First-principles data

* (2×2)-O_hcp/Ru(0001) at θ_O = 0.25, surface Ru atom (bonded to 9 Ru, and to O of the adsorbate; 1.2 Å below the adsorbate-free surface's top heavy atom) beside reacted N2O (split into N2 (on Ru) and O (on Ru)), adsorbate coverage of 0.99 per nm²: r2SCAN+rVV10 (remark: other products may be lower) lower end of the Ru–Ru bond-length range 2.59 Å, longest Ru-Ru bond distance 2.75 Å, d(Ru–O_ads) 1.96 Å